First-principles data

We ran PBEsol on MnAl in Pm-3m and found that its volume is 12.4 Å³ per atom.
We ran LDA on TiMoN2 in Pmm2 (remark: doubtful: it includes the strain energy of another functional's geometry) and found that its formation energy is -1.73 eV per atom.